Simulation summary

With harmonic transition-state theory on optB88-vdW//rev-vdW-DF2, we obtain for the reaction CHCO* → CHC* + O* on Rh(100) (remark: the same calculation in rev-vdW-DF2 missed its lab check on barriers) a log10 kf(200 °C) in s⁻¹ of -6.5, a log10 kf(300 °C) in s⁻¹ of -3.2, a log10 kf(400 °C) in s⁻¹ of -0.8 and a base-10 logarithm of the per-site reverse rate constant in s⁻¹ at 300 °C and unit coverages of -4.1.
With harmonic transition-state theory on r²SCAN+rVV10//rev-vdW-DF2, we obtain for the reaction MoCp2Cl2* + O* → Mo(cyclo[CCHCHCHCH])CpCl2* + OH* on Mo(110) precovered with 9.1 O per nm² (lateral cell area: 1.75 nm²) (remark: the same calculation in rev-vdW-DF2 missed its lab check on clean surfaces' barriers; the barrier may be far too high, as the path may not begin at the reactant's lowest pose; may be too fast, as any rise to the separated fragments isn't counted) a lg(kf/s⁻¹) at 200 °C, site-normalised, unit coverages of -1.8, a lg(kf/s⁻¹) at 300 °C, site-normalised, unit coverages of 0.8 and a lg(kf/s⁻¹) at 400 °C, site-normalised, unit coverages of 2.7.
Calculations on the reaction IrCp(CO)2* + H* → Ir(CO)2* + CpH* on Ir(111) with harmonic transition-state theory on r²SCAN+rVV10//rev-vdW-DF2 (remark: the same calculation in rev-vdW-DF2 missed its lab check on barriers; an adsorbate's ring lies on the surface, and has nearly left its metal; the saddle is only one stage's, and another may be higher; a lower path, on which other bonds change too, may exist; DFT didn't follow the whole path) yield a lg(kf/s⁻¹) at 200 °C, site-normalised, unit coverages of -0.6, a lg(kf/s⁻¹) at 300 °C, site-normalised, unit coverages of 1.9 and a lg(kf/s⁻¹) at 400 °C, site-normalised, unit coverages of 3.6.
Calculations on the elementary step HI* + F* ⟶ HF* + I* on F-precovered Ru(0001) at 11.8 F per nm² (lateral cell area: 1.02 nm²) with harmonic transition-state theory on RPBE//rev-vdW-DF2 (remark: the barrier may be far too high, as the top wasn't joined to the reactant; a lower path, on which other bonds change too, may exist; no saddle, as the path falls straight to the products) yield a lg(kf/s⁻¹) at 200 °C, site-normalised, unit coverages of 5.9, a lg(kf/s⁻¹) at 300 °C, site-normalised, unit coverages of 7.0 and a lg(kf/s⁻¹) at 400 °C, site-normalised, unit coverages of 7.8.
With harmonic transition-state theory on RPBE//rev-vdW-DF2, we obtain for the conversion of Ni(CH3N(CH2)CH2CH2N(CH3)CH3)Cl2* to NiCl2* plus CH3N(CH2)CH2CH2N(CH3)CH3* on the NiAl(100) slab terminated by aluminum a log10 kf(200 °C) in s⁻¹ of 10.0, a log10 kf(300 °C) in s⁻¹ of 10.9, a log10 kf(400 °C) in s⁻¹ of 11.5 and a base-10 logarithm of the per-site reverse rate constant in s⁻¹ at 300 °C and unit coverages of 11.7.
With harmonic transition-state theory on optB88-vdW//rev-vdW-DF2, we obtain for the reaction CoH(PF3)4* → CoH(PF3)3* + PF3* on Si-terminated CoSi2(111) precovered with 8.1 H per nm² (1.49 nm² cell) (remark: the same calculation in rev-vdW-DF2 missed its lab check on clean surfaces' barriers; the layer has a lower arrangement that the search missed; only an estimate, as no saddle converged; may be too fast, as any rise to the separated fragments isn't counted) a log10 kf(200 °C) in s⁻¹ of -4.3, a log10 kf(300 °C) in s⁻¹ of -1.4, a log10 kf(400 °C) in s⁻¹ of 0.6 and a log₁₀ of the reaction probability per gas-surface collision at 300 °C, without blocking by the layer of -10.4.